Computed values

Q: What does DD-r2SCAN give for a Mg$_{Al}$-B$_{Al}$ pair in wurtzite aluminum nitride (most stable configuration of each charge state) (remark: not checked against measurements)?
A: The lowest principal value of the force dipole tensor at defect charge q = 0 (positive when it dilates the crystal) is -2.9 eV, the intermediate eigenvalue of the elastic dipole tensor in charge state 0 (positive for lattice expansion) is -2.4 eV and the maximum eigenvalue of the elastic dipole tensor P$_{ij}$ for q = 0 (positive = expansive) is 8.0 eV.

Task: estimate the GGA-PBEsol result for a N$_{i}$ center in 4H-silicon carbide (most stable configuration on the diffusion path) (remark: a rival form or path lies close; not checked against measurements).
Answer: lowest of the three principal elastic dipole components, charge -1, Fermi level pinned to the VBM (positive = lattice dilation) 5.5 eV, middle eigenvalue of the elastic dipole tensor, charge state -1, E$_{F}$ at the valence band maximum (positive for lattice expansion) 6.4 eV and highest elastic dipole principal value for the defect with charge -1, Fermi level at the top of the valence band (expansion positive) 31.2 eV

Task: estimate the HSE result for a C$_{i}$ center in c-boron nitride (most stable configuration on the diffusion path) (remark: a rival form or path lies close; not checked against measurements).
Answer: lowest principal value of the force dipole tensor at defect charge q = 0 (positive when it dilates the crystal) 12.4 eV, intermediate eigenvalue of the elastic dipole tensor in charge state 0 (positive for lattice expansion) 28.4 eV and maximum eigenvalue of the elastic dipole tensor P$_{ij}$ for q = 0 (positive = expansive) 44.9 eV

Task: estimate the HSE result for an Ir$_{Hf}$ center in monoclinic hafnium oxide (P2$_{1}$/c, monoclinic) (most stable configuration of each charge state) (remark: the spin is unsure; not checked against measurements).
Answer: lowest of the three principal elastic dipole components, charge +1, Fermi level pinned to the VBM (positive = lattice dilation) -9.3 eV, middle eigenvalue of the elastic dipole tensor, charge state +1, E$_{F}$ at the valence band maximum (positive for lattice expansion) -8.6 eV and highest elastic dipole principal value for the defect with charge +1, Fermi level at the top of the valence band (expansion positive) -4.2 eV

Task: estimate the r²SCAN result for Mo on Al's site in alpha-Al2O3 (R-3c) (in its lowest form at each charge) (remark: the supercell may bias an open shell's anisotropy; not checked against measurements).
Answer: lowest of the three principal elastic dipole components, charge -1, Fermi level pinned to the VBM (positive = lattice dilation) 7.9 eV, middle eigenvalue of the elastic dipole tensor, charge state -1, E$_{F}$ at the valence band maximum (positive for lattice expansion) 22.9 eV and highest elastic dipole principal value for the defect with charge -1, Fermi level at the top of the valence band (expansion positive) 22.9 eV

Task: estimate the GGA-PBEsol result for a Mo$_{Co}$ center in fluorite-type cobalt disilicide (remark: not checked against measurements).
Answer: lowest principal elastic dipole moment (positive sign: defect expands the lattice) 3.1 eV, P$_{2}$, elastic dipole tensor eigenvalue with P$_{1}$ ≤ P$_{2}$ ≤ P$_{3}$ (positive for expansion) 16.1 eV and maximum eigenvalue of the elastic dipole tensor P$_{ij}$ (positive = expansive) 16.1 eV

Q: What does r²SCAN give for a C$_{i}$-N$_{Si}$ pair in diamond cubic silicon (most stable configuration of each charge state)?
A: The lowest of the three principal elastic dipole components, charge -1, Fermi level pinned to the VBM (positive = lattice dilation) is -23.7 eV, the middle eigenvalue of the elastic dipole tensor, charge state -1, E$_{F}$ at the valence band maximum (positive for lattice expansion) is -14.0 eV and the highest elastic dipole principal value for the defect with charge -1, Fermi level at the top of the valence band (expansion positive) is -3.4 eV.

Task: estimate the GGA-PBEsol result for a vanadium-on-Ti substitution in C54 titanium disilicide (Fddd, orthorhombic) (remark: not checked against measurements).
Answer: lowest principal elastic dipole moment (positive sign: defect expands the lattice) -4.9 eV, P$_{2}$, elastic dipole tensor eigenvalue with P$_{1}$ ≤ P$_{2}$ ≤ P$_{3}$ (positive for expansion) -4.2 eV and maximum eigenvalue of the elastic dipole tensor P$_{ij}$ (positive = expansive) -3.7 eV

Task: estimate the DD-r2SCAN result for a Nb$_{Mg}$ center in B1 magnesium oxide (most stable configuration of each charge state) (remark: the supercell may bias an open shell's anisotropy; not checked against measurements).
Answer: lowest of the three principal elastic dipole components, charge +1, Fermi level pinned to the VBM (positive = lattice dilation) 7.1 eV, middle eigenvalue of the elastic dipole tensor, charge state +1, E$_{F}$ at the valence band maximum (positive for lattice expansion) 7.1 eV and highest elastic dipole principal value for the defect with charge +1, Fermi level at the top of the valence band (expansion positive) 9.6 eV

Q: What does r²SCAN give for a Se$_{O}$ center in bixbyite indium oxide (Ia-3, cubic) (most stable configuration of each charge state) (remark: not checked against measurements)?
A: The lowest principal value of the force dipole tensor at defect charge q = 0 (positive when it dilates the crystal) is 14.2 eV, the intermediate eigenvalue of the elastic dipole tensor in charge state 0 (positive for lattice expansion) is 17.0 eV and the maximum eigenvalue of the elastic dipole tensor P$_{ij}$ for q = 0 (positive = expansive) is 25.8 eV.

Q: What does DD-r2SCAN give for a V$_{O}$-C$_{O}$ pair in ordered Hf$_{0.5}$Zr$_{0.5}$O$_{2}$ (Pc, monoclinic) (ordered alloy, lowest-energy configuration for each charge state) (remark: not checked against measurements)?
A: The lowest of the three principal elastic dipole components, charge -2, Fermi level pinned to the VBM (positive = lattice dilation) is 4.3 eV, the middle eigenvalue of the elastic dipole tensor, charge state -2, E$_{F}$ at the valence band maximum (positive for lattice expansion) is 8.3 eV and the highest elastic dipole principal value for the defect with charge -2, Fermi level at the top of the valence band (expansion positive) is 15.0 eV.

Q: What does HSE give for interstitial N in wurtzite ZnO (P63mc) (in the lowest form on its migration path) (remark: a rival form or path lies close; the supercell may bias an open shell's anisotropy; not checked against measurements)?
A: The lowest of the three principal elastic dipole components, charge +1, Fermi level pinned to the VBM (positive = lattice dilation) is 12.3 eV, the middle eigenvalue of the elastic dipole tensor, charge state +1, E$_{F}$ at the valence band maximum (positive for lattice expansion) is 13.0 eV and the highest elastic dipole principal value for the defect with charge +1, Fermi level at the top of the valence band (expansion positive) is 15.8 eV.

Task: estimate the GGA-PBEsol result for a V$_{Rh}$-Zr$_{Rh}$ pair in rhodium (Rh) (Fm-3m, cubic) (most stable configuration on the diffusion path) (remark: this method missed its lab check).
Answer: lowest principal elastic dipole moment (positive sign: defect expands the lattice) -1.6 eV, P$_{2}$, elastic dipole tensor eigenvalue with P$_{1}$ ≤ P$_{2}$ ≤ P$_{3}$ (positive for expansion) 2.8 eV and maximum eigenvalue of the elastic dipole tensor P$_{ij}$ (positive = expansive) 4.2 eV

Q: What does HSE give for an Ag$_{i}$ center in β-gallium oxide (most stable configuration on the diffusion path) (remark: not checked against measurements)?
A: The lowest of the three principal elastic dipole components, charge +1, Fermi level pinned to the VBM (positive = lattice dilation) is 13.1 eV, the middle eigenvalue of the elastic dipole tensor, charge state +1, E$_{F}$ at the valence band maximum (positive for lattice expansion) is 16.5 eV and the highest elastic dipole principal value for the defect with charge +1, Fermi level at the top of the valence band (expansion positive) is 25.5 eV.

Task: estimate the GGA-PBEsol result for a V$_{Zr}$-Ge$_{Zr}$ pair in baddeleyite (zirconia) (most stable configuration on the diffusion path) (remark: a rival form or path lies close; not checked against measurements).
Answer: lowest of the three principal elastic dipole components, charge -4, Fermi level pinned to the VBM (positive = lattice dilation) 6.9 eV, middle eigenvalue of the elastic dipole tensor, charge state -4, E$_{F}$ at the valence band maximum (positive for lattice expansion) 10.1 eV and highest elastic dipole principal value for the defect with charge -4, Fermi level at the top of the valence band (expansion positive) 24.0 eV

Task: estimate the HSEsol result for Zn on Sn's site in rutile SnO2 (P42/mnm) (in its lowest form at each charge) (remark: the supercell may bias an open shell's anisotropy; not checked against measurements).
Answer: lowest of the three principal elastic dipole components, charge -1, Fermi level pinned to the VBM (positive = lattice dilation) 1.2 eV, middle eigenvalue of the elastic dipole tensor, charge state -1, E$_{F}$ at the valence band maximum (positive for lattice expansion) 1.2 eV and highest elastic dipole principal value for the defect with charge -1, Fermi level at the top of the valence band (expansion positive) 6.1 eV